Simulation summary

| compound | space group | case | method | result |
|---|---|---|---|---|
| Hf₂CuGe (001) | #11 | 14.0 Å film | DFT-r2SCAN | surface energy γ 2.31 J/m^2 |
| In₆GaN₂As₅ | #160 | - | DFT-PBEsol | density of states within about 0.4 eV of the Fermi energy 0.119 states/eV per atom |